First-principles data

an O vacancy holding one H in amorphous InGaZnO4, charge 0, with H bonded to Ga at 1.77 Å, In at 1.84 Å, In at 2.44 Å, and 2.32 Å from the nearest O
functional: r2SCAN
remark: a learned potential made the glass
H Bader charge: -0.52 e

TiB2 in P6/mmm, hexagonal, H_{i} diffusion, at the highest saddle for diffusion in three dimensions, H next to 2 B
functional: r2SCAN
H Bader charge: -0.89 e
Bader atomic volume of hydrogen: 3.8 Å3